{"compound": "gallium arsenide", "system": "Zn substitutional on Ga adjacent to a S substitutional on As, defect charge 0, point group C3v", "method": "r²SCAN", "average S–Ga bond length (3 bonds of the defect S, 64-site supercell, single k-point) [Å]": 2.445, "net spin magnetic moment [μ_B]": 0}